Calculated properties

According to r2SCAN+rVV10, Bi3Pb5(010) in Amm2 has a work function of 3.93 eV. At the DFT (LDA) level, PdHf(100) in Pm-3m shows a work function of 4.76 eV. According to DFT (r2SCAN), Ag2PtY3(110) in P4/mmm has a work function of 3.30 eV. According to DFT (r2SCAN), the (031) surface of YCu6Al6 in Immm has a work function of 4.29 eV. According to DFT (r2SCAN), NiMgHo(111) in Cmcm (non-spin-polarized) has a work function of 3.60 eV. According to DFT (r2SCAN), the (221) surface of FeCo3 in Pm-3m has a work function of 4.67 eV. According to DFT (r2SCAN), Ni4LuB(10-11) in P6/mmm (non-spin-polarized) has a work function of 3.94 eV. At the DFT (r2SCAN) level, IrV2B2(221) in Pnnm shows a work function of 4.89 eV. According to DFT-PBEsol, Pd7W(112) in I4/mmm has a work function of 4.94 eV. At the DFT (r2SCAN) level, Ti8O2N3(100) in C2/m shows a work function of 4.52 eV. At the DFT (r2SCAN) level, the (01-12) surface of Zr5Ga2C3 in R-3m shows a work function of 3.36 eV. At the DFT (r2SCAN) level, Zr2O(0001) in P-31m shows a work function of 3.87 eV. According to DFT (r2SCAN), the (331) surface of Mn2VGa in Fm-3m has a work function of 3.90 eV. According to DFT-PBEsol, Ti4CN3(01-18) in R-3m has a work function of 3.21 eV. At the DFT (r2SCAN) level, Ga3Ca2(112) in Immm shows a work function of 3.49 eV. At the DFT (r2SCAN) level, Rh2NiTb2(131) in Cmce (non-spin-polarized) shows a work function of 3.45 eV. According to DFT (r2SCAN), InCu2Hf2(112) in P4_2/mnm has a work function of 4.05 eV. At the DFT (r2SCAN) level, the (40-3) surface of Ti10O13 in C2/m shows a work function of 2.48 eV. At the DFT (r2SCAN) level, Al2Pd13(100) in C2/m shows a work function of 4.86 eV. At the DFT (r2SCAN) level, Cu3SbTe4(102) in I-42m shows a work function of 5.06 eV. At the DFT (r2SCAN) level, Nb2Ti3C4(31-2) in C2/m shows a work function of 3.99 eV. At the DFT (r2SCAN) level, AgY2S(10-14) in R-3m shows a work function of 3.28 eV. According to DFT (r2SCAN), PtScSi2(011) in Pnma has a work function of 3.24 eV. According to DFT (r2SCAN), Ni4HfP2(111) in P4_2/mnm (non-spin-polarized) has a work function of 4.20 eV.